Simulation summary

According to PBEsol on r2SCAN+rVV10 geometries, a Pca2_1 Hf0.5Zr0.5O2 (111) slab in vacuum (6 cation layers) (polar axis c, Hf and Zr in alternate planes, with 1 × (OH⁻ added on the positive face and H⁺ added on the negative face), doped with 1 La for Hf and 1 interstitial H per 45 Å² cell, dopants in the outermost cation layer at the polarization's negative face) (remark: not checked against measurements) has a solution energy (taking up hexagonal La2O3 and H2O and giving off monoclinic HfO2) of -1.747 eV per La.
At the LDA on r2SCAN+rVV10 geometries level, a Pca2_1 ZrO2 (111) slab in vacuum (6 cation layers) (P ∥ c, 1 × (OH⁻ at +P, H⁺ at −P), 2 La_Zr + 1 V_O per 46 Å² cell, dopants mid-film) (remark: not checked against measurements; the doped film is only metastable) shows a solution energy (taking up hexagonal La2O3 and giving off monoclinic ZrO2) of 0.253 eV per La.